Calculated properties

cubic Al2ScLa (No. 225) by DFT (PBEsol) → calculated bandgap energy 0.00 eV
tetragonal Mn4Pd3Pt (No. 139), -3.6% axial strain in the [100] direction by r2SCAN meta-GGA → DOS near EF (about ±0.4 eV) 0.352 states/eV per atom, ω_max(Γ) of the simulation cell 237.7 cm-1, largest atomic spin magnetic moment 4.177 Bohr magnetons, longitudinal stress in uniaxial tension (+) or compression (−) -4.798 GPa
orthorhombic SnNbTi2 (No. 63) by PET-OMat-S (machine-learned potential) (remark: without LO-TO splitting) → highest phonon wavenumber at q = 0 (without LO–TO splitting) 276 cm-1
orthorhombic Ga2AgCuPt4 (No. 65) by DFT (PBEsol) → aggregate shear-wave velocity VS 1.806 km/s, Debye temperature derived from elastic moduli 249.5 K
Mo2W2Se7S (Cm), -1.5% uniaxial strain along [001], other dimensions held by r2SCAN+D3(BJ) → mean nearest-neighbour distance 2.485 Å, minimum first-shell distance around W 2.513 Å, maximum first-shell W–neighbour separation r_max 2.524 Å
orthorhombic RbTaO3 (rubidium tantalate) (No. 65) by DFT (PBEsol) → Debye temperature derived from elastic moduli 429.5 K
tetragonal CuWHf (No. 129) by HSE12 → DOS near EF (about ±0.2 eV) 0.324 states/eV per atom
MgAg2SiS4 (I-42m), at 1 GPa by r2SCAN+D3(BJ) → εs 7.5
cubic GaAuNi2 (No. 225) by HSE06 hybrid DFT → atomic volume 13.0 A^3/atom
In2Sn (C2/m) by DFT (PBEsol) → atomic volume 25.9 A^3/atom
hexagonal Zn3Pt2Sc (No. 191) by r2SCAN meta-GGA → unit-cell edge length a 5.103 Å, c-axis length 4.287 Å, mass density 10.84 g/cc, mean nearest-neighbour distance 2.634 Å, minimum first-shell distance around Sc 2.946 Å, maximum first-shell Sc–neighbour separation r_max 2.946 Å
tetragonal AgTiZr (No. 107), +2% axial strain in the [100] direction by DFT (PBEsol) (remark: without LO-TO splitting) → highest phonon wavenumber at q = 0 (without LO–TO splitting) 249 cm-1
monoclinic Ni2Cl5F3 (No. 8), lattice fixed to that of Pd2Cl5F3 by DFT (PBEsol) → mean nearest-neighbour distance 2.008 Å, average distance from the Ni site to its first coordination shell 2.103 Å
tetragonal Cr2La2O3S2 (No. 139) by r2SCAN meta-GGA (remark: not the ground state; without LO-TO splitting) → highest phonon wavenumber at q = 0 (without LO–TO splitting) 472 cm-1
trigonal PbBe2S3 (No. 164) by PET-OMat-S (machine-learned potential) → atomic volume 16.4 A^3/atom
rhombohedral AuSr (No. 166) by vdW-DF-C09 → lowest zone-centre optic mode frequency (negative when imaginary) 38.36 cm-1
orthorhombic Ga2InCo4Mn (No. 47) by DFT-LDA → DOS near EF (about ±0.2 eV) 0.650 states/eV per atom, spin polarization near the Fermi level 36.90 %, largest atomic spin magnetic moment 3.100 Bohr magnetons
SnZr2S3Se3 (P3m1) by MACE-MPA-0+D3(BJ) (machine-learned potential) → polycrystalline shear modulus in the Voigt-Reuss-Hill approximation 23.54 GPa, E_Hill 59.03 GPa, elastic stiffness coefficient c11 123.9 GPa, elastic stiffness coefficient c12 31.08 GPa, elastic stiffness coefficient c13 8.81 GPa, elastic stiffness coefficient c33 52.88 GPa
triclinic In2MgSeS2Te (No. 1) by r2SCAN meta-GGA → mass density 4.279 g/cc, mean nearest-neighbour distance 2.536 Å, unit-cell edge length a 5.853 Å, cell parameter along the b axis 6.012 Å, c-axis length 7.011 Å, mean In-site bond distance (CN = 4) 2.593 Å
cubic Sr4O3 (No. 215) by MACE-MPA-0+D3(BJ) (machine-learned potential) → ω_max(Γ) of the simulation cell 330.6 cm-1
monoclinic ZnCdMgO3 (No. 11) by HSE06 hybrid DFT → E_form -1.72 eV atom⁻¹
Ru3Cu2Ag (P3m1), on the lattice of Ru3Ir2Ag by PBEsol+DMFT → largest lasting magnetic moment of any d shell in the paramagnetic regime 0.427 Bohr magnetons, largest unscreened (instantaneous) d-shell local moment 1.614 Bohr magnetons, quasiparticle mass enhancement 1.321
orthorhombic Mg3Sr2O5 (No. 71), +1.6% axial strain in the [001] direction by DFT (PBEsol) → calculated Eg (direct) 1.845 eV
TiPtNi2 (Cmcm) by DFT (PBEsol) → DOS near EF (about ±0.2 eV) 0.290 states/eV per atom, polycrystalline shear modulus in the Voigt-Reuss-Hill approximation 99.27 GPa, E_Hill 260.7 GPa, Poisson's ratio (Hill) 0.313, polycrystalline longitudinal sound velocity 5.518 km/s, aggregate shear-wave velocity VS 2.879 km/s
trigonal Sn3Pb3S4Se2 (No. 156), -1% axial strain in the [0001] direction by PET-OMat-S (machine-learned potential) → lowest zone-centre optic mode frequency (negative when imaginary) -25.52 cm-1
orthorhombic ZnHgBeS3 (No. 44) by r2SCAN meta-GGA → maximum first-shell Hg–neighbour separation r_max 2.539 Å
SnHgS2 (R-3m) by HSE06 hybrid DFT (remark: doubtful: it relaxed to a cell whose proportions differ from the given one's by over 8%) → E_form -0.31 eV atom⁻¹
monoclinic La4Te2Se2H3F (No. 8) by DFT (PBEsol) → K0 75 GPa
low cristobalite (silica), uniaxial ε_[001] = +3%, ε⊥ = 0 by BKS (force field) → strain energy Es 1.580 meV per atom, longitudinal stress in uniaxial tension (+) or compression (−) 1.231 GPa
Sc3Pb (P63/mmc) by PET-OMat-S (machine-learned potential) → lowest zone-centre optic mode frequency (negative when imaginary) 74.12 cm-1
ZrPbO4 (I41md) by MS1 → electron band mass 0.27 m0
MgAuGaSe3 (Cm) by r2SCAN meta-GGA → E_form -0.72 eV atom⁻¹